At the r²SCAN level, Ta on Si's site in zinc-blende GeSi (F-43m) shows a shortest Ta–Si separation, defect charge 0 of 2.52 angstrom, a Ta off-site displacement, q = 0 of 2.23 angstrom, a shortest Ta–Si separation, defect charge -1 of 2.45 angstrom and a Ta off-site displacement, q = -1 of 2.26 angstrom.